First-principles data

According to r²SCAN, the (1-11) surface of La12Ga20O47S (P1) has a surface formation energy of 1.15 J m⁻².
According to r²SCAN, the LaNiGa (011) surface (P21/c, No. 14) (nonmagnetic calculation) has a surface formation energy of 1.16 J m⁻².
At the r²SCAN level, the RhAuSn2 (01-11) surface (P-3m1, No. 164) shows a surface formation energy of 1.05 J m⁻².
According to r²SCAN, the FeCoB2 (102) surface (Pmc21, No. 26) has a surface formation energy of 2.20 J m⁻².
According to r²SCAN, the ThFe2Si2 (105) surface (I4/mmm, No. 139) has a surface formation energy of 1.71 J m⁻².
According to r²SCAN+rVV10, the ordered CdTe0.5Se0.5 (110) surface (P-4m2, No. 115) has a surface formation energy of 0.47 J m⁻².
According to r²SCAN, the Si2BP (112) surface (I212121, No. 24) (remark: may be polar) has a surface formation energy of 1.53 J m⁻².
At the r²SCAN level, the BiGaO4 (311) surface (Cmmm, No. 65) shows a surface formation energy of 0.64 J m⁻².
According to r²SCAN+rVV10, the Zr2SiAsTe2 (001) surface (P-4m2, No. 115) has a surface formation energy of 0.20 J m⁻².
According to r²SCAN, the SmMn2Si2 (105) surface (I4/mmm, No. 139) has a surface formation energy of 1.50 J m⁻².
At the r²SCAN level, the tetragonal double perovskite Sr2GaSbO6 (110) surface shows a surface formation energy of 1.39 J m⁻².
According to r²SCAN+rVV10, the (001) surface of RbCdBr3 (Pnma) has a surface formation energy of 0.36 J m⁻².
At the r²SCAN level, the Ba2Sn3S8 (110) surface (C2/m, No. 12) shows a surface formation energy of 0.31 J m⁻².
According to r²SCAN+rVV10, the (211) surface of Cs2Ba2(CO3)3 (I213) has a surface formation energy of 0.64 J m⁻².
According to r²SCAN, the (113) surface of Mg7Pd2Ga2 (C2/m) has a surface formation energy of 0.73 J m⁻².
At the r²SCAN level, the Ca2Pd4As3 (114) surface (I-4m2, No. 119) shows a surface formation energy of 0.87 J m⁻².
According to r²SCAN, the double perovskite calcium orthotellurate (10-1) surface has a surface formation energy of 1.41 J m⁻².
According to r²SCAN+rVV10, the Si3As4 (101) surface (I-42m, No. 121) has a surface formation energy of 1.00 J m⁻².
According to r²SCAN+rVV10, the MnGe2Se4 (10-1) surface (C2/m, No. 12) (remark: perhaps lowered by a distortion) has a surface formation energy of 0.43 J m⁻².
At the r²SCAN level, the (010) surface of Si2ON2 (Cmc21) shows a surface formation energy of 2.27 J m⁻².
At the RPBE level, the RhIn3 (001) surface (P42/mnm, No. 136) shows a surface formation energy of 0.57 J m⁻².
At the r²SCAN level, the AgCu7Ga8O16 (120) surface (C2/m, No. 12) shows a surface formation energy of 0.84 J m⁻².
According to r²SCAN, the Ga7Ti(BF4)8 (100) surface (P1, No. 1) has a surface formation energy of 0.11 J m⁻².
According to r²SCAN, the ordered Ba0.5Ca0.5TiO3 (100) surface (Amm2, No. 38) has a surface formation energy of 1.10 J m⁻².